Simulation summary

orthorhombic VNCl (Cmmm, no. 65) | PBEsol+U | magnetization M 0.3 μB/atom
VCl3, sheet, -1.2% biaxial strain in its plane | DFT-LDA | magnetization M 0.5 μB/atom
CsTiBr3 (P63/mmc), +1% biaxial strain in the (0001) plane | DFT (PBEsol) (remark: doubtful: the k-mesh, or the interpolation on it, may be too coarse) | magnetization M 0.3 μB/atom
monoclinic Ba4Cr3SnO12 (C2/m, no. 12) | r2SCAN meta-GGA | magnetization M 0.1 μB/atom
tetragonal MnAu2 (I4/mmm, no. 139) | rSCAN | magnetization M 1.4 μB/atom [measured: saturation moment per atom = 1.16 μB (in a saturating field, field-induced ferromagnetic state, above 20 kOe)]
tetragonal FePd3 (P4/mmm, no. 123) | r2SCAN meta-GGA (remark: not the ground state) | magnetization M 1.0 μB/atom [measured: FePd3 (Cu3Au type, Pm-3m): saturation moment per atom = 1 μB (approximate value)]
tetragonal VNbMo2O10 (P4mm, no. 99) | DFT (PBEsol) | magnetization M 0.0 μB/atom
CaCu5-type LaCo5 (P6/mmm), +2% biaxial strain in the (0001) plane | vdW-DF2 | magnetization M 1.2 μB/atom [measured: unstrained LaCo5 (CaCu5 type, P6/mmm): saturation moment per atom = 1.18 μB]
MnSiS3, isolated sheet, constrained to the ZnSiS3 lattice | DFT (PBE) | magnetization M 0.6 μB/atom
trigonal MoVS2Se2 (P3m1, no. 156), +2.4% biaxial (0001) strain at constant perpendicular cell length | PBE+D3(BJ) | magnetization M 0.1 μB/atom
ZnMnS2 (R3m), on the lattice of CdMnS2 | DFT-LDA | magnetization M 1.2 μB/atom
orthorhombic FeNiB (Fmmm, no. 69) | DFT-LDA | magnetization M 0.7 μB/atom
monoclinic NiMnV2O7 (C2, no. 5) | PW91 | magnetization M 0.6 μB/atom
MnFeCoNi5 (Pmm2), +3.6% biaxial strain in the (001) plane | DFT (PBEsol) | magnetization M 1.3 μB/atom
orthorhombic FeNbO4 (Cmmm, no. 65), AFM, alternating (010) planes | DFT-LDA | magnetization M 0.0 μB/atom
La2FeScO6 (R-3), +3% uniaxial strain along [0001] | WC | magnetization M 0.5 μB/atom